Simulation summary

DFT (PBE) gives BiSr3NaO6 (R-3c) a mean electron mass of 0.45 electron masses.
r2SCAN+rVV10 gives SnTi2Pb3O9 (P4mm) a mean electron mass of 0.82 electron masses.
DFT (PBEsol) predicts that monoclinic HfO2 (P21/c) (-1.5% biaxial strain in the (100) plane) has a mean electron mass of 1.46 electron masses.
Experimentally, Si3N4 (amorphous) has an electron mass of 0.5 m_e (film, approximate value). DFT (PBEsol) predicts that β-trisilicon tetranitride has a mean electron mass of 0.50 electron masses.
GFN1-xTB (tight binding) gives ordered WS0.25Se1.75 (Pm) (remark: doubtful) a mean electron mass of 0.58 electron masses.
DFT (PBEsol) gives BiAlSc2O6 (R3) a mean electron mass of 0.88 electron masses.
DFT (PBE) predicts that Ga2BiLaO6 (R3) has a mean electron mass of 0.67 electron masses.
DFT (PBEsol) predicts that MgInAlO4 (Imma) (-0.75% biaxial strain in the (001) plane) has a mean electron mass of 0.30 electron masses.